DFT results

Compound  Symmetry  Theory  Remark  Formation energy [eV/atom]
CaLa2Ru  P4/mmm, no. 123  optB88-vdW  -  -0.12
Ta2TiW4  R-3m, no. 166  DFT (LDA)  doubtful: it includes the strain energy of another functional's geometry  -0.04
GeInK  P-6m2, no. 187  MACE-MPA-0 (machine-learned potential)  -  -0.13
AsB4P2Sb  P-4m2, no. 115  PET-MAD-S 1.6 (machine-learned potential)  -  -0.11
BaCu2Si  Pmmn  hybrid DFT (HSE06)  -  -0.28
GeO8Sr6  Fm-3m, no. 225  DFT (PBEsol)  -  -2.61
HMg2P  R-3m, no. 166  RPA@r²SCAN  -  -0.33
MgO8Si2Zn3  Cm, no. 8  DFT (PBEsol)  -  -2.10
Fe2InMn  Fm-3m, no. 225  DFT (LDA)  -  0.26
C2CrNb  Pmm2, no. 25  hybrid DFT (HSE06)  -  0.29
AuNb2Pt  I4/mmm, no. 139  DFT (r2SCAN)  -  -0.39
AuF6MgNa  P312, no. 149  SCAN  -  -2.34
Cd4Se2SnTe3  R3m, no. 160  DFT (LDA)  doubtful: it includes the strain energy of another functional's geometry  -0.32
GaInSeTe  P3m1, no. 156  vdW-DF3-opt1  -  -0.36
Cr5Mo  C2/m, no. 12  vdW-DF-cx  doubtful: it includes the strain energy of another functional's geometry  0.06
MnSi2  P6422  DFT (PBEsol)  -  -0.39
Mo10TaTi  P-1, no. 2  r²SCAN+SOC  -  -0.11
AgAl6CuW4  C2/m, no. 12  hybrid DFT (HSE06)  -  0.08
Rb2NaRhI4Br2  C2/m  r²SCAN+D3(BJ)  -  -1.40
Li2PRbS3Se  Cm, no. 8  r²SCAN+D4  -  -1.11
FeNi5Zn2C2  I4/mmm  PET-OMat-S (machine-learned potential)  -  -0.08
Pt2S2Se4Zr  P3m1, no. 156  DFT (LDA)  -  -0.80
PtRh2Sn  P4/mmm, no. 123  r²SCAN+SOC  -  -0.32
O3S3ScSr2W  Cm, no. 8  WC  -  -2.32
CaScSe2  P4/mmm, no. 123  hybrid DFT (HSE06)  doubtful: it includes the strain energy of another functional's geometry  -1.88
RaAgSF  P4/nmm  SCAN  -  -2.20
BaNb2O6  C2/m  SOGGA  -  -2.88
MgNZr3  Pm-3m, no. 221  hybrid DFT (HSE06)  doubtful: it includes the strain energy of another functional's geometry  -0.77
Hg4Se5Sn2Te  P3m1, no. 156  DFT (PBEsol)  -  -0.16
Ga4N3P  I-42m, no. 121  DFT (LDA)  doubtful: it includes the strain energy of another functional's geometry  -0.64
HfO6Sc2Zn  R-3, no. 148  DFT (r2SCAN)  -  -3.25
Ga4PAsSb2  R3m  hybrid DFT (HSE06)  -  -0.30